First-principles data

## hexagonal Fe3SiTa2 in P6_3/mmc, No. 194
r²SCAN results
states at the Fermi level: 0.98 per eV per atom

## FePt12Al3 in P4/mmm
r²SCAN results
states at the Fermi level: 0.69 per eV per atom

## orthorhombic GeMn4V3 in Pmmm, No. 47
r²SCAN results
states at the Fermi level: 0.31 per eV per atom

## tetragonal CaRu5Zr4 in P4/mmm, No. 123
r²SCAN results
states at the Fermi level: 0.33 per eV per atom

## Y3Cu2Zn7 in R-3m
r²SCAN results
states at the Fermi level: 0.54 per eV per atom

## BaAuN in C2/m
r2SCAN+rVV10 results
states at the Fermi level: 0.14 per eV per atom

## orthorhombic InLaPdZn2 in Imm2, No. 44
r²SCAN results
states at the Fermi level: 0.63 per eV per atom

## monoclinic CaNi2Sb2 in C2/m, No. 12
r²SCAN results
states at the Fermi level: 0.47 per eV per atom